Computed values

When a complex of a B-for-Mg substitution and a N-for-O substitution in B1 MgO (charge +1, spin 1/2, about Cs symmetry, nucleus: Mg with 5 O at 1.99 to 2.18 Å, 1 N at 2.23 Å and 1 B at 2.46 Å, 2.23 Å from the atom with the most spin, mean of 2 alike) is calculated with DD-PBE0 on HSE06 geometries (remark: this charge is never the stable one; the isotropic part lacks core polarization), the isotropic HFCC of magnesium-25 is 0.75 MHz and the axial component b of the ²⁵Mg hyperfine tensor (A∥ = A_iso + 2b) is -0.82 MHz.